1. Cd₃STe₃Zn [Cm]: HSEsol+SOC calculated E_gap 1.4 eV
2. PtSiTi [F-43m], +3% biaxial strain in the (110) plane, other dimensions held: HSE06 calculated direct gap E_g,dir 2.382 eV
3. Pd4AuIn [C2/m], at 9 GPa: TM electronic density of states near the Fermi level (within about 0.2 eV) 0.445 states/eV per atom
4. Hf₃Te₂ [I4/mmm]: rVV10 volume per atom 26 Å3/atom
5. RbCsI2Se6 [Pm]: HSE06 (remark: doubtful) hole effective mass m_h* harmonically averaged over directions 1.160 m₀
6. Cu2CdSiS4 [Pc], on the lattice of Cu2ZnSiS4: HSE06 softest optical mode frequency at q = 0 (negative if unstable) 51.03 1/cm
7. CuGaIrTi [F-43m]: r2SCAN electronic density of states near the Fermi level (within about 0.2 eV) 0.775 states/eV per atom, mean Fermi speed 3.073 10⁵ m/s, isotropically averaged Drude plasma energy 4.018 eV, ρ_0λ averaged over transport directions 10.59 10⁻¹⁶ Ω m²
8. GaNi₂Zn [P4/mmm]: TM electronic density of states near the Fermi level (within about 0.2 eV) 0.521 states/eV per atom, mean Fermi speed 4.816 10⁵ m/s
9. As₂Mg₂NaRb [P4mm]: PBEsol formation enthalpy -0.6 eV/atom
10. CdS [R3m]: HSE06 lattice constant a 4.168 Å, unit cell dimension c 50.84 Å, ρ 4.705 g/cm3, mean distance to the closest neighbouring atom 2.548 Å, shortest center-to-vertex distance in the S coordination polyhedron 2.547 Å, first-shell S bond distance (max.) 2.554 Å [observed: CdS (wurtzite, zincblende): density = 4.82 g/cm³ (300 K)]
11. GaRe₃ [Fm-3m]: PBEsol Poisson's ratio ν_H in the Hill approximation 0.393, longitudinal sound velocity v_l (polycrystalline) 4.829 km s⁻¹, polycrystalline shear wave velocity 2.025 km s⁻¹, θ_D^el 280.1 K
12. As₂HfMg [R-3m]: SevenNet-l3i5 (machine-learned potential) volume per atom 21 Å3/atom
13. BaHfSb₂ [R-3m]: HSE06 electronic density of states near the Fermi level (within about 0.2 eV) 0.139 states/eV per atom
14. BN [F-43m]: r2SCAN average lattice thermal conductivity at 300 K 842.0 W/(m K), isotopically pure lattice thermal conductivity κ_pure at 300 K, averaged over x, y and z 1858 W/(m K) [observed: thermal conductivity = 6 W/(cm K), or 600 W/(m K) (cubic, 300 K)]
15. CsSeTl [P4/nmm]: HSE06 calculated E_gap 1.6 eV
16. CInTi₂ [R3m]: r2SCAN+SOC formation enthalpy -0.8 eV/atom